Computed values

Within r2SCAN meta-GGA, the (121) face of In2SrS4 [#70] is found to have a surface energy γ of 0.5 J/m².

The (131) face of Cr2V3B6 [#65] (treated as non-magnetic) was studied in r2SCAN meta-GGA, where its surface energy γ equals 2.9 J/m².